Calculated properties

Co3 cluster adsorbed on Si(111) with 1 ML H (H to top Si atom ratio of 1:1), lowest form found, including any reaction with the surface
functional: r²SCAN+rVV10
remark: this method missed its lab check; it reacts with the surface, and a lower structure may well be missing
mean adsorption energy per atom relative to free atoms (positive = exothermic): 3.54 eV